DFT results

crystal, symmetry, case, method, remark, result
copper dialuminide, I4/mcm, "freestanding [100]-oriented nanowire, 1.48 nm in diameter,, periodic Al48Cu24 cell of 72 atoms, current parallel to the wire, at 300 K", PBEsol on rescaled r²SCAN geometries, not checked against measurements; partly reconstructed from the ideal cut, ballistic conductance at -0.1 eV relative to the Fermi level 11.0 G₀
tantalum mononitride, Fm-3m, "freestanding [100]-oriented nanowire, 0.99 nm in diameter,, periodic Ta16N16 cell of 32 atoms, current parallel to the wire, at 300 K", r2SCAN meta-GGA, "not checked against measurements; magnetic here, unlike the bulk, perhaps spuriously; functionals differ widely on its moments", ballistic conductance 8.54 G₀; G_ballistic/A 0.855 ×10¹⁵ S/m²; ballistic G/A as a fraction of the bulk value 0.576; electrical conductivity normalized to the bulk value for the same constant relaxation time 0.337; ratio of majority-spin to total ballistic conductance 48 %
Pd2Al3, P-3m1, "free-standing 1.2 nm diameter [2-1-10] nanowire, 30 atoms per repeat, as Al18Pd12, 300 K, current along the wire", r2SCAN meta-GGA, not checked against measurements, ballistic conductance at -0.2 eV relative to the Fermi level 6.48 G₀; ballistic conductance at -0.1 eV relative to the Fermi level 6.57 G₀; ballistic conductance at +0.1 eV relative to the Fermi level 7.38 G₀; ballistic conductance at +0.2 eV relative to the Fermi level 7.55 G₀
tantalum monocarbide, Fm-3m, "freestanding [100]-oriented nanowire, 0.44 nm in diameter,, periodic Ta3C3 cell of 6 atoms, current parallel to the wire, at 300 K", r2SCAN meta-GGA, not checked against measurements; very sensitive to the Fermi level; another spin state competes, ballistic conductance 1.16 G₀; G_ballistic/A 0.601 ×10¹⁵ S/m²; ballistic G/A as a fraction of the bulk value 0.639; electrical conductivity normalized to the bulk value for the same constant relaxation time 0.544
niobium disilicide, P6222, "freestanding [2-1-10]-oriented nanowire, 1.08 nm in diameter,, periodic Nb10Si20 cell of 30 atoms, current parallel to the wire, at 300 K", PBEsol + non-self-consistent spin-orbit coupling on rescaled r²SCAN geometries, "not checked against measurements; partly reconstructed from the ideal cut; functionals differ widely on its moments; its moments gain little, and may vanish with more k-points; very sensitive to the Fermi level", ballistic conductance at -0.2 eV relative to the Fermi level 2.56 G₀; ballistic conductance at -0.1 eV relative to the Fermi level 2.84 G₀; ballistic conductance at +0.1 eV relative to the Fermi level 3.30 G₀; ballistic conductance at +0.2 eV relative to the Fermi level 3.30 G₀
Al2Sc, Fd-3m, "free-standing 0.8 nm diameter [110] nanowire, 15 atoms per repeat, as Al10Sc5, 300 K, current along the wire", PBEsol on rescaled r²SCAN geometries, not checked against measurements, ballistic conductance at -0.2 eV relative to the Fermi level 2.22 G₀; ballistic conductance at -0.1 eV relative to the Fermi level 2.10 G₀; ballistic conductance at +0.1 eV relative to the Fermi level 1.85 G₀; ballistic conductance at +0.2 eV relative to the Fermi level 2.85 G₀
AlMo3, Pm-3n, "freestanding [110]-oriented nanowire, 0.44 nm in diameter,, periodic Al2Mo5 cell of 7 atoms, current parallel to the wire, at 300 K", r2SCAN meta-GGA, "not checked against measurements; magnetic here, unlike the bulk, perhaps spuriously; functionals differ widely on its moments", ballistic conductance at -0.2 eV relative to the Fermi level 0.639 G₀; ballistic conductance at -0.1 eV relative to the Fermi level 0.264 G₀; ballistic conductance at +0.1 eV relative to the Fermi level 0.355 G₀; ballistic conductance at +0.2 eV relative to the Fermi level 0.951 G₀
nickel, Fm-3m, "freestanding [100]-oriented nanowire, 0.73 nm in diameter,, 14-atom repeat unit, axial transport at 300 K", DFT (PBEsol), not checked against measurements; a lower magnetic state may have been missed, ballistic conductance 6.67 G₀; G_ballistic/A 1.23 ×10¹⁵ S/m²; ballistic G/A as a fraction of the bulk value 0.635; electrical conductivity normalized to the bulk value for the same constant relaxation time 0.625; ratio of majority-spin to total ballistic conductance 38 %
diplatinum silicide, I4/mmm, "freestanding [001]-oriented nanowire, 0.63 nm in diameter,, periodic Pt8Si4 cell of 12 atoms, current parallel to the wire, at 300 K", PBEsol + non-self-consistent spin-orbit coupling on rescaled r²SCAN geometries, not checked against measurements, ballistic conductance 2.27 G₀; G_ballistic/A 0.570 ×10¹⁵ S/m²; ballistic G/A as a fraction of the bulk value 0.613; electrical conductivity normalized to the bulk value for the same constant relaxation time 0.194
zirconium trialuminide, I4/mmm, "freestanding [100]-oriented nanowire, 0.81 nm in diameter,, D0_23, 12-atom axial repeat (Al9Zr3), T = 300 K, axial transport", PBEsol + non-self-consistent spin-orbit coupling on rescaled r²SCAN geometries, "not checked against measurements; functionals differ widely on its moments; its moments gain little, and may vanish with more k-points", ballistic conductance at -0.2 eV relative to the Fermi level 5.78 G₀; ballistic conductance at -0.1 eV relative to the Fermi level 5.19 G₀; ballistic conductance at +0.1 eV relative to the Fermi level 3.69 G₀; ballistic conductance at +0.2 eV relative to the Fermi level 1.78 G₀
purple gold, Fm-3m, "freestanding [100]-oriented nanowire, 0.83 nm in diameter,, periodic Al12Au6 cell of 18 atoms, current parallel to the wire, at 300 K", RPBE on rescaled r²SCAN geometries, not checked against measurements, ballistic conductance 3.58 G₀; G_ballistic/A 0.498 ×10¹⁵ S/m²; ballistic G/A as a fraction of the bulk value 0.685; electrical conductivity normalized to the bulk value for the same constant relaxation time 0.346
Al3Ni2, P-3m1, "freestanding [2-1-10]-oriented nanowire, 0.66 nm in diameter,, periodic Al6Ni4 cell of 10 atoms, current parallel to the wire, at 300 K", r2SCAN meta-GGA, not checked against measurements, ballistic conductance 4.57 G₀; G_ballistic/A 1.05 ×10¹⁵ S/m²; ballistic G/A as a fraction of the bulk value 1.84; electrical conductivity normalized to the bulk value for the same constant relaxation time 1.16
Al3Ir, P63/mmc, "free-standing 0.82 nm diameter [0001] nanowire, 27 atoms per repeat, as Al20Ir7, 300 K, current along the wire", r2SCAN meta-GGA, not checked against measurements; partly reconstructed from the ideal cut, ballistic conductance at -0.2 eV relative to the Fermi level 1.41 G₀; ballistic conductance at -0.1 eV relative to the Fermi level 2.44 G₀; ballistic conductance at +0.1 eV relative to the Fermi level 2.66 G₀; ballistic conductance at +0.2 eV relative to the Fermi level 3.02 G₀
titanium trialuminide, I4/mmm, "freestanding [110]-oriented nanowire, 1.33 nm in diameter,, D0₂₂ structure, 48 atoms per repeat, Al36Ti12, 300 K, current along the wire axis", PBEsol on rescaled r²SCAN geometries, not checked against measurements, ballistic conductance at -0.2 eV relative to the Fermi level 5.15 G₀; ballistic conductance at -0.1 eV relative to the Fermi level 5.04 G₀; ballistic conductance at +0.1 eV relative to the Fermi level 5.80 G₀; ballistic conductance at +0.2 eV relative to the Fermi level 4.71 G₀
osmium monosilicide, Pm-3m, "freestanding [111]-oriented nanowire, 0.44 nm in diameter,, periodic Os3Si3 cell of 6 atoms, current parallel to the wire, at 300 K", RPBE on rescaled r²SCAN geometries, not checked against measurements, ballistic conductance 3.16 G₀; G_ballistic/A 1.60 ×10¹⁵ S/m²; ballistic G/A as a fraction of the bulk value 3.23; electrical conductivity normalized to the bulk value for the same constant relaxation time 1.94; ratio of majority-spin to total ballistic conductance 47 %
Al3Os2, I4/mmm, "freestanding [110]-oriented nanowire, 0.99 nm in diameter,, periodic Al15Os10 cell of 25 atoms, current parallel to the wire, at 300 K", RPBE on rescaled r²SCAN geometries, not checked against measurements; partly reconstructed from the ideal cut; functionals differ widely on its moments, ballistic conductance 3.44 G₀; G_ballistic/A 0.334 ×10¹⁵ S/m²; ballistic G/A as a fraction of the bulk value 0.600; electrical conductivity normalized to the bulk value for the same constant relaxation time 0.230
titanium disilicide, Fddd, "freestanding [001]-oriented nanowire, 0.43 nm in diameter,, a shortest and c longest, Ti3Si6 per period, 9 atoms in total, 300 K, current parallel to the wire", RPBE on rescaled r²SCAN geometries, not checked against measurements; partly reconstructed from the ideal cut, ballistic conductance at -0.2 eV relative to the Fermi level 0.501 G₀; ballistic conductance at -0.1 eV relative to the Fermi level 0.489 G₀; ballistic conductance at +0.1 eV relative to the Fermi level 0.454 G₀; ballistic conductance at +0.2 eV relative to the Fermi level 0.216 G₀
rhenium, P63/mmc, "freestanding [2-1-10]-oriented nanowire, 0.74 nm in diameter,, 8-atom repeat unit, axial transport at 300 K", PBEsol on rescaled r²SCAN geometries, not checked against measurements; partly reconstructed from the ideal cut, ballistic conductance at -0.2 eV relative to the Fermi level 7.33 G₀; ballistic conductance at -0.1 eV relative to the Fermi level 6.62 G₀; ballistic conductance at +0.1 eV relative to the Fermi level 7.14 G₀; ballistic conductance at +0.2 eV relative to the Fermi level 7.57 G₀
gold, Fm-3m, "freestanding [110]-oriented nanowire, 2.05 nm in diameter,, 55-atom repeat unit, axial transport at 300 K", RPBE on rescaled r²SCAN geometries, not checked against measurements, ballistic conductance 36.8 G₀; G_ballistic/A 0.833 ×10¹⁵ S/m²; ballistic G/A as a fraction of the bulk value 0.954; electrical conductivity normalized to the bulk value for the same constant relaxation time 0.876
tantalum disilicide, P6222, "freestanding [0001]-oriented nanowire, 0.65 nm in diameter,, periodic Ta5Si10 cell of 15 atoms, current parallel to the wire, at 300 K", RPBE on rescaled r²SCAN geometries, not checked against measurements; partly reconstructed from the ideal cut, ballistic conductance at -0.2 eV relative to the Fermi level 0.883 G₀; ballistic conductance at -0.1 eV relative to the Fermi level 1.89 G₀; ballistic conductance at +0.1 eV relative to the Fermi level 2.13 G₀; ballistic conductance at +0.2 eV relative to the Fermi level 2.99 G₀